First-principles data

| compound | space group | system | functional | remark | result |
|---|---|---|---|---|---|
| trigonal KIrS2 | P-3m1 | - | r²SCAN | - | direction-averaged hole mass m_h (harmonic mean) 0.956 m_e |
| monoclinic CsK2Au3C6 | C2/m | - | r²SCAN | - | direction-averaged hole mass m_h (harmonic mean) 0.709 m_e; formation energy referenced to the P4/mmm phases of CsAuC2 and KAuC2 14.71 meV atom⁻¹ |
| monoclinic LuS2 | C2/m | - | HSE | - | direction-averaged hole mass m_h (harmonic mean) 0.797 m_e; VRH shear modulus G 36.65 GPa; Hill Young's modulus E_H 95.15 GPa; isotropic Poisson ratio (VRH) 0.298; longitudinal sound velocity v_l (polycrystalline) 4.579 km/s; polycrystalline shear wave velocity 2.456 km/s |
| tetragonal LaYNb2O8 | I-4 | - | optB88-vdW | doubtful | direction-averaged hole mass m_h (harmonic mean) 2.124 m_e |
| monoclinic ordered CdS0.2Te0.8 | Cm | - | r²SCAN | - | direction-averaged hole mass m_h (harmonic mean) 0.224 m_e |
| orthorhombic CdPbTa2O7 | Imma | - | GGA-PBEsol | doubtful | direction-averaged hole mass m_h (harmonic mean) 1.561 m_e |
| monoclinic BaSeP2O8 | C2/m | - | r²SCAN | doubtful | direction-averaged hole mass m_h (harmonic mean) 2.587 m_e |
| monoclinic NbSe2Br2 | C2/m | 2D form, 2 layers | r2SCAN+D3(BJ)-ATM | - | direction-averaged hole mass m_h (harmonic mean) 3.304 m_e |